Simulation summary

Formula; System; Theory; Remark; Free-energy increase ΔG at 25 °C between the two states identified by ωB97M-V as setting the barrier [kJ/mol]
the aqueous oxidation of the Ge-Si bond of Ge(SiH3)(OH)2-SiH3 (a cluster model of SiGe) by HO2⁻; 3 further explicit waters, etchant at 1 mol/L, multistep oxidation; B3LYP-D4/C-PCM; "this method missed its lab check; another path, with a much lower barrier, may be taken instead; ωB97M-V's barriers for Ge and SiGe are far above those from measured etch rates"; 33.3
the aqueous cleavage of the Si-H bond of Si(SiH3)(OH)2-H (a cluster model of silicon) by F⁻; 3 further explicit waters, etchant at 1 mol/L, associative path; B3LYP-D4/C-PCM; this method missed its lab check; 84.3
aqueous reaction Si(CH₃)₃-OSi(CH₃)₃ + OH⁻ (Si–O bond scission); 3 further explicit waters, etchant at 1 mol/L, associative path; B3LYP-D4/C-PCM; this method missed its lab check; 105.2
the aqueous cleavage of the Si-H bond of SiH(SiH3)2-H (a cluster model of silicon) by HF2⁻; 4 further explicit waters, etchant at 1 mol/L, associative path; B3LYP-D4/C-PCM; this method missed its lab check; 93.8
Si-N bond scission by aqueous HF in Si(NH₂)F₂-N(SiH₃)₂ (a model cluster for Si3N4); 3 further explicit waters, etchant at 1 mol/L, associative path; B3LYP-D4/C-PCM; "this method missed its lab check; ωB97M-V's Si-N barriers are far below those from measured etch rates"; 41.8
splitting of the silicon–nitrogen bond of Si(OH)₂-NH in the Si(OH)₂NH(SiH₂NH) ring, a molecular model of silicon nitride, on reaction with H₃PO₄ in water; 3 further explicit waters, etchant at 1 mol/L, associative path; B3LYP-D4/C-PCM; "this method missed its lab check; rough, as its top isn't a saddle; ωB97M-V's Si-N barriers are far below those from measured etch rates"; -2.0
water attack on cluster-modeled InN (In(OH)₂(H₂O)-NH₂) with In-N bond rupture in aqueous solution; 3 further explicit waters, in pure water, hydrolysis; B3LYP-D4/C-PCM; "this method missed its lab check; the metal has fewer neighbors than in many solids, so may react far more easily than its film; the metal may hold too few waters; ωB97M-V's barriers on metals are below measured ones"; 40.3
Si–Si oxidation by HO₂⁻(aq) in silicon modeled as the Si(OH)₃-SiH₃ cluster; 1 further explicit water, etchant at 1 mol/L, multistep oxidation; B3LYP-D4/C-PCM; "this method missed its lab check; with so few waters the separated reactants lie too high, so the etchant seems too reactive"; 26.6
Zr–N bond cleavage in Zr(OH)₃-NHZr(OH)₃ (a cluster model of an oxidized zirconium nitride surface) by H₃PO₄ in aqueous solution; 3 further explicit waters, etchant at 1 mol/L, a path on which the metal first binds the new group; B3LYP-D4/C-PCM; "this method missed its lab check; rough, as its top isn't a saddle; the metal has fewer neighbors than in many solids, so may react far more easily than its film; the metal may hold too few waters; ωB97M-V's barriers on metals are below measured ones; forms with a further bridge, which can be much lower, were left out"; 56.8
cleavage of the Si–Sn bond by HF in water for the Si(OH)₃-SnH₃ cluster model of SiGeSn; 3 further explicit waters, etchant at 1 mol/L, associative path; B3LYP-D4/C-PCM; this method missed its lab check; 57.3
aqueous cleavage of the Si-Si bond of Si(OSiH3)3-SiH3 (a cluster model of silicon under its native oxide) by F⁻; 3 further explicit waters, etchant at 1 mol/L, associative path; B3LYP-D4/C-PCM; this method missed its lab check; 79.4
H₃O⁺-assisted cleavage of the Ga–O bond by HF in water for the GaF₂(H₂O)-OGa(OH)₂(H₂O) cluster model of Ga₂O₃; 3 further explicit waters, etchant at 1 mol/L, its parts already together, a path on which the metal first binds the new group; B3LYP-D4/C-PCM; "this method missed its lab check; the metal has fewer neighbors than in many solids, so may react far more easily than its film; the metal may hold too few waters; ωB97M-V's barriers on metals are below measured ones; forms with a further bridge, which can be much lower, were left out"; 37.7